Calculations on La3Bi5O12 (P1) (element: O, temperature: 1200, vacancies: 2) with PET-MAD corrected by r²SCAN+U, by classical dynamics (remark: from a line fitted to a curved Arrhenius plot) yield an O diffusion activation energy Ea (2% of O sites vacant, MD with a DFT-corrected MLIP) of 0.93 eV.

With r2SCAN meta-GGA, we obtain for HoCo2P2 (I4/mmm) a volumetric mass density of 8.46 g/cm^3, an energy relative to competing phases of -8 meV per atom and a DOS at the Fermi level of 0.38 per eV per atom.

With r2SCAN meta-GGA, we obtain for NiW2O6 (P42/mnm) a magnetization M of 0.00 Bohr magnetons per atom.

Calculations on Ni3Sn2Sb (P6/mmm) with r2SCAN meta-GGA yield a mean atomic volume of 17.1 Å³ per atom.

With vdW-DF-cx, we obtain for BiSbSe2S2 (Cmc21) a calculated lowest direct bandgap of 0.79 eV.

With r2SCAN meta-GGA, we obtain for Hf2Bi2N (P-3m1) a magnetization M of 0.00 Bohr magnetons per atom.

Calculations on Heusler Ru2TaAl (Fm-3m) (no spin) with r2SCAN meta-GGA yield a mean atomic volume of 14.6 Å³ per atom.

Calculations on VMo7Ge6Si10 (Pmma) with r2SCAN meta-GGA yield a shear modulus of elasticity of 170 GPa and an elastic modulus of 395 GPa.

Calculations on Hf2TaSb2 (I4/mmm) with r2SCAN meta-GGA yield a mean atomic volume of 21.9 Å³ per atom.

Calculations on Cu2HgGeTeS3 (Cm) with HSE06 hybrid DFT yield a calculated lowest direct bandgap of 0.85 eV and a calculated energy gap including spin-orbit interaction of 0.79 eV.

Calculations on LiSiSe2 (P-1) with r²SCANh yield a calculated band gap Eg of 2.64 eV.

With r2SCAN meta-GGA, we obtain for PtGe3O8 (C2/m) a shear modulus of elasticity of 131 GPa and an elastic modulus of 335 GPa.